Calculated properties

With r2SCAN+rVV10, we obtain for hexafluoroacetylacetone (enol) adsorbed on α-cristobalite SiO2(101) with 2.4 OSiMe3 and 2.4 OH per nm² (molecular adsorption, coverage 0.61 nm⁻²) (remark: distant slab atoms move, so it may depend on the cell's size; one of several forms of this termination; at best metastable, as a reacted form is lower in r2SCAN+rVV10) a d_min(H_ads···O_surf), nonbonded of 2.11 angstrom and a largest change in O-H bond length on adsorption of -0.020 angstrom.

With r2SCAN+rVV10, we obtain for dicobalt hexacarbonyl tert-butylacetylene adsorbed on 4H-SiC(0001), with one OH on each top Si atom (molecular adsorption, coverage 0.56 nm⁻²) (remark: an idealized termination) a d_min(H_ads···O_surf), nonbonded of 2.08 angstrom and a largest Co-Co bond length change, adsorbed minus free molecule of 0.011 angstrom.

With r2SCAN+rVV10, we obtain for Mo(C6H6)2 adsorbed on hydroxylated α-Al2O3(0001) with 15.3 × 10¹⁴ bridging OH per cm² (molecular adsorption, coverage 0.73 nm⁻²) a d_min(H_ads···O_surf), nonbonded of 2.28 angstrom and a largest change in Mo-C bond length on adsorption of 0.028 angstrom.